* CuAl7 (space group P2/m), neutral C interstitial, 32-atom cell, Al-rich: PET-MAD-S 1.6 (machine-learned potential) defect formation energy 1.41 eV
* AlPO₄ (space group I-4), neutral aluminum antisite on the phosphorus site, in-plane strain: -1% biaxial, plane: (001), cell size: 30 atoms, μi = μi(pure element): DFT-PBEsol defect formation energy 4.87 eV